Ba₂ZnO₂Cl₂ (Cmce) was studied in r2SCAN meta-GGA, where its cell volume per atom equals 20.9 Å³ per atom.
Within r2SCAN+rVV10, W₇MoSe₁₆ (P6̄m2) is found to have a volumetric mass density of 8.84 g cm⁻³, a ΔE vs. competing phases of 0 meV per atom and a cohesive energy E_c of 5.11 eV/atom.
Within r2SCAN meta-GGA, the (0001) surface of ScZr2TlC2S2 (R-3m) is found to have a surface energy σ of 0.08 J/m².
Within r2SCAN+rVV10, YBi14MoAs8S12 (Cm) is found to have a bulk modulus K of 42 GPa.
Within HSE06 hybrid DFT, κ-gallium oxide (Pna2₁) is found to have a magnetization M of 0.00 Bohr magnetons per atom.
Within the study of adsorption in HSE06+D4 (starting from r2SCAN's structures), a KBa₂Ta₂VO₉(011̄2) slab (P3̄m1) (slab: large) is found to have a ΔE_ads(CO) at the HSE06-D4 level of -0.58 eV.
SbB₃O₆ (R3) was studied in HSE06 hybrid DFT, where its formation energy per atom equals -2.19 eV/atom.
The (110) surface of Mg4Be6O(PO4)6 (P23) was studied in r2SCAN meta-GGA (remark: may be polar), where its surface energy σ equals 1.06 J/m².